DFT results

## PdCoGeSi (space group Pm)
PET-OMat-S (machine-learned potential) results
remark: without LO-TO splitting
highest phonon wavenumber at q = 0 (without LO–TO splitting): 368 cm^-1

## InBP2 (space group P-4m2), +1% biaxial strain in the (001) plane
SevenNet-0 (machine-learned potential) results
remark: without LO-TO splitting
highest phonon wavenumber at q = 0 (without LO–TO splitting): 605 cm^-1